Computed values

crystal & symmetry & method & result \\
\hline
BeAlCrO$_4$ & #62 & r²SCAN+U & density ρ 4.18 g/cm^3; energy relative to the most stable decomposition products -5 meV atom⁻¹ \\
Tb2Ni6GaAl9 & P6/mmm & GGA-PBEsol & density ρ 6.05 g/cm^3; Fermi-level density of states 0.34 per eV per atom \\